DFT results

| formula | space group | case | functional | remark | result |
|---|---|---|---|---|---|
| non-crystalline Ga-Zn oxide of metal composition Ga:Zn = 1:5 | - | O atom (bonded to 4 Zn; 3.08 Å from the defect) at interstitial H (charge -1; as H on metal; nearest metals Zn at 1.6 Å, Zn at 2.7 Å, Zn at 2.8 Å, Zn at 3.0 Å and Zn at 3.2 Å) | DFT-r2SCAN | not checked against measurements; a learned potential made the glass; usually not the lowest form at this charge; includes a lasting rearrangement of the glass; without the cell's charged background, about 0.2 eV higher per unit of positive charge; with the core hole its sign may differ | initial-state oxygen 1s core-electron binding energy minus its mean value in the film without defects -0.28 eV; initial-state O 1s core-level shift (CLS) from the same atom's binding energy in the pristine structure -0.24 eV |
| HfO₂/nitrided SiO₂/Si(001) | - | Si atom (bonded to 2 O at 1.64 to 1.75 Å and 2 N at 1.68 to 1.69 Å; 1.1 Å into the amorphous SiO2 from the SiO2/HfO2 interface nearest the channel's lower face) in a stack | r²SCAN ΔSCF on HSE06 geometries | atoms' shifts narrowly missed their lab check; one small model of the interface; the frozen core made Si's shifts 12% too large in test molecules; includes this model's interface dipole | Si 2p CLS vs. mean BE inside the Si 3.06 eV |
| amorphous In-Ga-Zn-O (In:Ga:Zn = 2:2:1) | - | O atom (bonded to 1 In, 1 Ga and 2 Zn at 1.88 to 2.18 Å), defect-free, quenched sample 5 | r²SCAN with semicore states | such values missed their lab check; a learned potential made the glass | C_Q(¹⁷O) 2.57 MHz |
| monoclinic indium gallium zinc oxide | #10 | substitutional S on the O site, Ga and Zn ordered in rows, charge +1, spin 1/2, on the O site with 2 Ga and 2 Zn at a mean 2.03 Å, about Cs symmetry, nucleus: Ga with 3 O at 1.82 to 1.89 Å and 1 S at 2.25 Å, 2.25 Å from the atom with the most spin, mean of 2 alike | DD-PBE0 on HSE06 geometries | this charge is never the stable one; the isotropic part lacks core polarization | A_iso(⁶⁹Ga) -36.0 MHz; dipolar hyperfine coupling T(⁶⁹Ga) (A∥ = A_iso + 2T) -1.14 MHz |
| amorphous In-Ga oxide (In:Ga = 3:1) | - | In atom (bonded to 5 O; 3.19 Å from the defect) at an O vacancy (charge +2; the missing O was bonded to 2 In and 1 Ga; nearest metals In at 2.4 Å, In at 2.5 Å, Ga at 3.0 Å, In at 3.2 Å and Ga at 3.4 Å) | DFT-r2SCAN | such values missed their lab check, which had only other elements; a learned potential made the glass | ¹¹⁵In quadrupolar coupling constant C_Q 233 MHz; electric field gradient asymmetry parameter 0.49 |
| the aqueous cleavage of the Si-N bond of Si(NH2)2-NH in the ring Si(NH2)2NH(SiH2NH)2 (a cluster model of silicon nitride) by F⁻ | - | 3 further explicit waters, etchant at 1 mol/L, associative path | LC-ωPBE-D3(BJ)/SMD//B3LYP-D4 | this method missed its lab check | Gibbs energy change ΔG for forming the prereaction complex from the separated reactants at 25 °C 29.7 kJ mol⁻¹; ΔG for forming the first intermediate, an adduct, from the separate reactants at 25 °C 55.9 kJ mol⁻¹; Gibbs free energy of the second transition state (H transfer) relative to the separated reactants at 25 °C 76.7 kJ mol⁻¹; second-intermediate free energy referenced to the free reactants (adduct, 25 °C) 73.8 kJ mol⁻¹; ΔG(separated reactants → adduct IM3) at 25 °C 74.5 kJ mol⁻¹; ΔG(separated reactants → Si-N cleavage TS3) at 25 °C 83.4 kJ mol⁻¹ |
| O vacancy with added H near the amorphous Al₂O₃/amorphous InGaZnO₄ interface | - | 1.2 Å into the amorphous Al2O3 from interface 1 | DFT-HSE06 | one site in one model; includes a wider rearrangement of the stack; a lower structure may be missing; the passivant doesn't stay bonded at the defect; not checked against measurements | binding energy of H relative to interstitial H at 5.2 Å into the amorphous Al₂O₃, positive for bound, EF at the a-InGaZnO₄ VBM 0.56 eV; binding energy relative to interstitial H 5.2 Å into amorphous Al₂O₃, bound positive, Fermi level at the amorphous InGaZnO₄ conduction band edge 0.56 eV |
| Si(100)-(2×1), with one H on each dimer atom | - | band of the antisymmetric deformation of CH3 bonded to Si (6 modes per cell) at the reacting site after the step Si-H* + SiMe3(NMe2) → Si-SiMe3* + HNMe2, 1.2 nm² cell | rev-vdW-DF2 | not checked against measurements; the product may have lower forms | infrared intensity I⊥ (per cell, field perpendicular to the surface plane) 7.9 km/mol |
| amorphous In-Ga-Zn oxide (In:Ga:Zn = 3:1:1) | - | O atom (bonded to 3 In and 1 Ga; 3.42 Å from the defect) at an O vacancy holding one H (charge +1; as H on metal; the missing O was bonded to 2 In and 1 Ga; nearest metals Ga at 1.6 Å, In at 2.2 Å, In at 2.6 Å, In at 3.2 Å and In at 3.6 Å) | DFT-r2SCAN | such values missed their lab check; a learned potential made the glass | C_Q(¹⁷O) -1.77 MHz; electric field gradient asymmetry parameter 0.36 |
| amorphous Si₃N₄ surface with 4.3 NH₂ nm⁻² and 4.3 NH nm⁻² | - | dicarbonyl(methylcyclopentadienyl)(nitrosyl)molybdenum adsorbed on a full inhibitor layer of acetic acid (bound by AcOH + NH2* → C2H3O2* + NH3; 4.3 per nm²), less one molecule per cell,, 1.16 nm² cell, gas at 10 Pa | transition-state theory on rev-vdW-DF2//r²SCAN+rVV10 | not checked against measurements; one patch of a glass that a learned potential made; the slab has a lower form; with estimated vibrations | common logarithm of the fraction of sites occupied by the intact molecule at equilibrium at 250 °C, disregarding reactions -7.9 |
| GaN with SiO₂ films on its polar faces | - | interstitial H (charge -1; 4.6 Å into the GaN from the interface at the N face (000-1) of GaN; nearest its centre are H at 0.0 Å, Ga at 1.8 Å and Ga at 1.8 Å) in a stack | PBEsol on HSE06 geometries | atoms' shifts narrowly missed their lab check; one small model of the interface | average initial-state Ga 2p BE shift due to the defect for 2 atoms 1.8 Å from its center -0.67 eV; initial-state Ga 2p BE with the defect minus that without it, for one atom 1.9 Å from the defect center -0.62 eV; initial-state N 1s BE shift due to the defect for the atom with the lower of 2 distinct values 2.3 Å from its center -0.58 eV; initial-state contribution to the defect-induced N 1s binding-energy shift ΔEB of an individual atom 2.3 Å from the defect center (algebraically higher of 2 distinct shifts at that distance) -0.50 eV; initial-state N 1s binding-energy shift caused by the defect (mean over 2 atoms 2.4 Å from the defect's centre, the 3rd highest in value of 3 sorts there) -0.75 eV; defect-induced N 1s core-level binding energy shift (initial-state approximation, single atom at 2.4 Å from the defect centre, 2nd highest in value of 3 groups there) -0.71 eV |
| α-quartz SiO2 | P3221 | interstitial B, charge +2, spin 1/2, about C1 symmetry, nucleus: O with 2 Si at 1.61 to 1.62 Å, 3.14 Å from the atom with the most spin | DFT-HSE06 | this charge is never the stable one | principal component of A(¹⁷O) with the smallest absolute value -13.6 MHz; oxygen-17 hyperfine interaction tensor eigenvalue with the middle absolute value -13.7 MHz; oxygen-17 hyperfine interaction tensor eigenvalue farthest from zero -20.0 MHz; core-polarization contribution to the ¹⁷O isotropic hyperfine coupling constant 1.19 MHz |
| gas-phase reaction MoCl3(NMe2)2 → MoCl2(NMe2)2 + Cl | - | - | ωB97M(2)//PBE0-D3(BJ) | a ground state's spin is unsure | BDE_298 275.2 kJ mol⁻¹ |
| germanium-I | - | Sb at a substitutional site, charge +1, no free-carrier scattering, 1e20 defects/cm³ | r²SCAN + T-matrix and Boltzmann transport | this method missed its lab check on dopants that give free carriers | reduction in lattice thermal conductivity at 300 K 18 %; 1/κ_defective − 1/κ_pristine at 300 K 3.7 m K/kW |
| cubic gallium(III) phosphide | #216 | interstitial Cu atom at an intrinsic stacking fault (ISF) on (111), charge +1 | PBEsol on rescaled r²SCAN geometries (VASP) | not checked against measurements; uncertain by about 0.005 eV from the potential step across the fault | minimum segregation energy over sites in the planar fault, for the side of the polar fault on which the defect has the lower energy, negative if bound to the fault 0.086 eV; dopant segregation energy at the most favorable site near the fault, taken from the side of the polar fault with the lower dopant energy, negative values meaning segregation is favored -0.015 eV |
| clean AlN(10-10) slab | - | intact adsorbed NH3, coverage 1.08 per nm² | r²SCAN on r²SCAN+rVV10 geometries | - | vacuum level (VL) shift due to the adsorbate, referenced to the adsorbate-free surface -0.86 eV |